Calculated properties

compound  space group  system  method  remark  result  expt.
sodium copper chromium fluoride Na6CuCrF12  R-3  -  PBE+U  -  net magnetic moment μ 0.25 μ_B/atom  -
TiGeO4  Cmmm  +1.6% (001) biaxial strain  DFT (PBE)  -  first-shell Ti bond distance (max.) 2.055 Å; out-of-plane strain ε⊥ for the (001) orientation -0.854 %  -
zincblende boron monophosphide  F-43m  -  DFT (PBE)  -  G_VRH 162.6 GPa; modulus of elasticity (Hill average) 365.1 GPa; elastic stiffness coefficient c11 339.2 GPa; elastic stiffness coefficient c12 72.22 GPa; elastic stiffness coefficient c44 185.5 GPa  shear modulus = 136 GPa, Young's modulus = 324 GPa, C11 = 315 GPa (zincblende), C12 = 100 GPa (zincblende, 298 K, Brillouin scattering), C44 = 160 GPa (293 K)
tin(II) oxide  Pmn21  +3.6% shear deformation between [001] and [100]  PBE+D3(BJ)  without LO-TO splitting  highest phonon wavenumber at q = 0 (without LO–TO splitting) 463 cm⁻¹  -